DFT results

| formula | space group | system | functional | calculated band gap [eV] |
|---|---|---|---|---|
| W4IrPt3 | Fmm2 | -1.6% uniaxial strain along [010] | DFT (PBEsol) | 0.0 |